polar orthorhombic ZrO2 (space group 29) with cation-site Zn at 3.12% and compensating O vacancies on 1.56% of the O sublattice, -2% biaxially strained (001) film, disorder represented by a single Zr31ZnO63 SQS, concerted polarization flip along the tetragonal pathway by r2SCAN+rVV10 (remark: not checked against measurements) -> transition-state energy for polarization switching, relative to the initial polar state 33.5 meV per formula unit, E_reversed − E_initial (dopants fixed in place) 10.4 meV per formula unit, ½ΔP on switching, c-axis component 55.8 μC/cm2
interstitial O near the interface of SiO2 on the polar faces of 4H-SiC (model 3), 1.0 Å into the amorphous SiO2 from interface 1, the Si face, (0001), of 4H-SiC against SiO2, bonded to 2 Si at charge 0, bonded to 2 Si at charge -2 by TASK (remark: one site in one model; its rebonding leaves an atom further out short of a bond; the defect moves or rebonds away from this site; the same calculation in HSE06 missed its lab check) -> disproportionation energy U_eff for 2 D^q → D^(q+1) + D^(q−1), q = -1 -1.11 eV
GaN:Sn (P63mc, [Sn] = 1.2×10²¹ cm⁻³, 2.78% of N sites), periodic dopants in charge state q = 0, undoped lattice parameters from r2SCAN, w/o SOC by TASK on r2SCAN geometries (remark: not checked against measurements) -> theoretical majority-channel Sn p gap-level centroid, E − E_VBM 1.42 eV, theoretical bottom of the majority-spin tin p level in the gap above the valence band edge 1.01 eV, theoretical upper edge of the majority-spin Sn p in-gap level relative to the VBM 1.87 eV, electron occupancy of the spin-up (majority) Sn p level in the gap 100 %, Sn character of the majority-spin Sn p level in the band gap 34 %
gas-phase dissociative ionization e⁻ + AlMe(acac) → Al(acac) + CH3⁺ + 2 e⁻, acac: acetylacetonato by CCSD(T)//ωB97X-D3(BJ) (remark: not checked against measurements) -> thermochemical threshold Eth(0 K) 11.70 eV
Nb(110) with 7.3×10¹⁴ cm⁻² F adsorbed on the terrace, etch step *NbOF + *F → NbOF2(g) (the Nb is an adatom, and takes F from the terrace), 1.23 nm² slab cell by r2SCAN+rVV10 (remark: a structure isn't fully relaxed; its electronic state is in doubt) -> transition-state Bader charge of the reacting Nb atom 1.44 e
otherwise H-terminated Si0.25Ge0.75(001)-(2×1), band of the antisymmetric stretch of H bonded to B and Si (mixed with the symmetric stretch of H bonded to B and Si; one mode per cell) at the reacting site after the step B2H6(g) → BH3* + BH3(g) (at the two atoms of one dimer (bare Si and bare Si)), 2.5 nm² per periodic cell by r2SCAN+rVV10 (remark: the product may have lower forms) -> participation of the named motion in the band 56 %
a-InGaZnO (In:Ga:Zn = 2:3:1), Ga atom (bonded to 4 O; to 5 O without the defect; 3.14 Å from the defect) at interstitial H (charge -1; as a hydroxyl; nearest metals In at 2.6 Å, Ga at 2.6 Å, In at 2.7 Å, Ga at 2.8 Å and In at 2.8 Å) by HSE06 on r2SCAN geometries (remark: such values missed their lab check; a learned potential made the glass; metals trap two of the electrons, and in HSE06 such forms are almost never as stable as charge +1; includes a lasting rearrangement of the glass) -> gallium-71 quadrupolar coupling C_Q -16.3 MHz
CH2CH2OH on acac-precovered Mo(110) (2.3 acac/nm²), 1.75 nm² cell, acac: acetylacetonate by RPBE//rev-vdW-DF2 (remark: the same calculation in rev-vdW-DF2 missed its lab check on clean surfaces; the layer has a lower arrangement that the search missed; the clean surface was searched harder than the layer; the clean surface's cell may differ in width) -> adsorption energy relative to that on the clean surface (positive = destabilized) 0.69 eV
Ge(111) with a single fluorine atom chemisorbed on each first-layer germanium atom, etch step (*Ge)2GeF2 + H(g) → (*Ge)GeHF2 + *Ge• (H• breaking the Ge-Ge back bond; once the site has reacted with 1 F2), A_cell = 1.25 nm² by r2SCAN+rVV10 (remark: an adsorbed atom starts beneath the surface) -> zero-point energy correction to the reaction energy relative to the separated reactants 0.19 eV
A-lanthanum oxide, point defect Sn_{La}, total spin moment of 0 μB in the +1 charge state and 1 μB in the 0 charge state, with a metastable structure in the 0 charge state by hybrid DFT (HSE06) (remark: one charge is never the lowest (negative U); one vibration describes it poorly; from an extrapolated curve; such values missed their lab check) -> Huang–Rhys factor S for relaxation in charge state 0 from the geometry of charge state +1 88
amorphous HfO2 on amorphous InGaZn4O7, O atom (bonded to 1 Ga at 1.84 Å and 3 Zn at 2.01 to 2.13 Å; 3.0 Å from the defect's centre; 4.0 Å into the amorphous InGaZn4O7 from the interface) at an O vacancy with added 2 F (charge 0; 1.3 Å into the amorphous InGaZn4O7 from the interface) in a stack by PBEsol ΔSCF on HSE06 geometries (remark: atoms' shifts narrowly missed their lab check; one small model of the interface) -> XPS binding-energy shift of O 1s from the same atom's defect-free value -0.32 eV, initial-state O 1s binding energy shift relative to the same atom in the defect-free structure -0.39 eV, final-state component of the O 1s CLS vs. the same atom in the defect-free cell 0.07 eV
one H2 molecule on free-standing monolayer 1H-MoS2 with two neighbouring S vacancies in the upper face, chemisorbed in dissociated form by rev-vdW-DF2 on r2SCAN+rVV10 geometries (remark: one such state, which may not be the lowest) -> total magnetic moment μ_tot (spin contribution) 2 μB